* orthorhombic Mg2CdTeSe2 [Cmc21, No. 36]: derived from AMSET without the carriers' screening of phonons (r2SCAN's bands fitted to HSE06's, with spin-orbit coupling), and from the phonons' Boltzmann equation (r2SCAN+rVV10) figure of merit zT at 600 K and optimal electron doping, with κl scaled from its 300 K value 0.094
* zinc-blende AlAs [F-43m]: derived from AMSET without the carriers' screening of phonons (r2SCAN's bands fitted to HSE06's, with spin-orbit coupling), and from the phonons' Boltzmann equation (r2SCAN+rVV10) figure of merit zT at 600 K and optimal electron doping, with κl scaled from its 300 K value 0.0357
* orthorhombic GaOF [Pmn21, No. 31]: derived from AMSET without the carriers' screening of phonons (r2SCAN's bands fitted to HSE06's, with spin-orbit coupling), and from the phonons' Boltzmann equation (r2SCAN) figure of merit zT at 600 K and optimal electron doping, with κl scaled from its 300 K value 0.0467
* monoclinic Cu2CdSiSe2S2 [C2, No. 5]: derived from AMSET without the carriers' screening of phonons (r2SCAN's bands fitted to HSE06's, with spin-orbit coupling), and from the phonons' Boltzmann equation (r2SCAN) figure of merit zT at 600 K and optimal electron doping, with κl scaled from its 300 K value 0.185